First-principles data

MGGAC predicts that silver at the gold position (AgAu) (site 2 of 3) in Sr₂Au₄ZnAl₃ (space group P4̄m2) (25% Ag) has a DOS within ~0.4 eV of E_F of 0.482 states/eV per atom.
PET-OMat-S (machine-learned potential) predicts that silver at the indium position (AgIn) in WIr₂In (space group P4/mmm) (1 in 8) has an energy of substitution of 0.0 eV.
HSE06 gives indium at the silver position (InAg) (10-fold site) in Ba₅Ag₃ (space group Fmmm) (1 in 12) a DOS within ~0.4 eV of E_F of 0.823 states/eV per atom.
r²SCAN predicts that the NbVO₅(010) surface (space group P2₁/m) (3.7 Å film) has an electron affinity χ of 4.8 eV.
r²SCAN+rVV10 gives the Ti₄Fe₅Ga(101) surface (space group P4/mmm) (8.6 Å film) (remark: doubtful: it includes the strain energy of another functional's geometry) a specific surface energy of 2.7 J m⁻².
MACE-MPA-0 (machine-learned potential) gives La6PSb5 (space group C2/m) a Hill shear modulus of 31.67 GPa, a Young's modulus E in the Hill approximation of 78.78 GPa, a polycrystalline Poisson's ratio ν (Hill average) of 0.244, a polycrystalline P-wave velocity of 3.945 km s⁻¹, a polycrystalline transverse sound velocity of 2.296 km s⁻¹ and a θ_D from the mean sound velocity of 234.2 K.
HSE06 gives barium at the cesium position (BaCs) in Cs₂AgF₅ (space group P4/mmm) (25% Ba) (remark: doubtful: the moment doesn't fit the electron count, so bands are partly filled on this k-mesh) a theoretical maximum bandgap in the neighbourhood of the Fermi energy of 3.448 eV, a theoretical E_LUMO − E_HOMO of 0.000 eV, a total spin moment m_s of the cell of 2 μ_B and a max. atomic spin moment m_s of 0.538 μ_B.
r²SCAN predicts that the (100) surface of BaCoAuP (space group P4/nmm) (5.7 Å film) (remark: doubtful: it includes the strain energy of another functional's geometry) has a specific surface energy of 1.0 J m⁻².
MACE-MPA-0+D3(BJ) (machine-learned potential) predicts that Ga₁₂Sn₃Sb₆Te₂S (space group Fmm2) has a bulk modulus of 49 GPa.
r²SCAN predicts that the Ca₃Sn(0001) surface (space group P6₃/mmc) (11.1 Å film) has a ⟨d_NN⟩ of 3.364 Å, a slab thickness between the outermost nuclei of 8.558 Å and a shortest interatomic distance of 3.279 Å.
PBEsol predicts that neutral helium in an interstitial position (Heᵢ) in TiNi₇ (space group P6̄m2) (24-atom cell) (remark: doubtful) has a total spin moment m_s of the cell of 2.798 μ_B.
r²SCAN predicts that germanium at the phosphorus position (GeP) (next to 2 Al and 2 Ga) in ordered Ga₀.₂₅Al₀.₇₅P₀.₅Sb₀.₅ (space group Cm) (1 in 12) has a unit-cell parameter a of 13.65 Å, a unit-cell parameter b of 4.074 Å, a unit-cell edge length c of 7.190 Å, an average bond length at the dopant site (4 nearest neighbors) of 2.436 Å and a relative change in mean atomic volume of 0.456 %.
HSE06 predicts that a neutral zinc-site vacancy (VZn) in ordered Mg₀.₅Zn₀.₅TiPd₂ (space group R3̄m) (32-atom cell, from the pure elements) (remark: doubtful: it includes the strain energy of another functional's geometry) has a formation energy of 2.1 eV.
HSE06 gives rhodium at the bismuth position (RhBi) in Bi₂O₂Te (space group I4/mmm) (1 in 10) (remark: doubtful: the run may have ended in a false, metastable or unconverged electronic or spin state) a DOS within ~0.4 eV of E_F of 0.206 states/eV per atom, a near-E_F spin polarization of -20.35 %, a total spin moment m_s of the cell of 1.621 μ_B and a max. atomic spin moment m_s of 0.721 μ_B.
r²SCAN+SOC predicts that Hf6CuGa2 (space group P-62m) has a DOS within ~0.4 eV of E_F of 0.820 states/eV per atom.
PBEsol predicts that a (001)-oriented film of BaMg₂Au (about 13 Å thick (on the ordered crystal's own axes), with Li for the outermost Mg) has a ⟨d_NN⟩ of 2.908 Å, a geometric thickness (center to center of the outermost atoms) of 11.31 Å and a substituent–host nearest-neighbor distance in the film of 2.766 Å.
LDA predicts that a (010)-oriented film of Cr₂B (about 7 Å thick, with Mo for the outermost Cr) has a theoretical band gap of 0.0 eV.
r²SCAN gives PdCu₂Au₂ (space group C2/m) an average bond length from Cu to its 12 closest atoms of 2.747 Å and an average bond length from Au to its 12 closest atoms of 2.762 Å.
r²SCAN predicts that a neutral Pt vacancy (12-fold site) in Pt5InBi (space group P4/mmm) (28-atom cell, from the pure elements) has a formation energy of 0.5 eV.
r²SCAN gives the (110) surface of CrNiN2 (space group I-42d) (4.5 Å film) (remark: doubtful) a DOS within ~0.2 eV of E_F of 0.539 states/eV per atom, a near-E_F spin polarization of 35.16 % and a max. atomic spin moment m_s of 1.579 μ_B.
r²SCAN gives a neutral C-on-Ge antisite (site 1 of 4) in Ge2Si3C2 (space group Cm) (42-atom cell) an average outward breathing displacement of the defect's nearest neighbours of -0.364 Å and a maximum change in position of a host atom of 0.386 Å.
rVV10 gives a sheet of SnSSe (space group C2/m) (2 layers) a hole effective mass (harmonic mean over directions) of 0.366 m₀.
HSE06 predicts that a neutral O vacancy (next to 2 Ti) in SrMg2Ti2O7 (space group Imm2) (24-atom cell) has a theoretical maximum bandgap in the neighbourhood of the Fermi energy of 2.283 eV and a theoretical E_LUMO − E_HOMO of 1.105 eV.
PBEsol predicts that ScNbO₄ (space group C2/c) has an E_f of -3.1 eV atom⁻¹.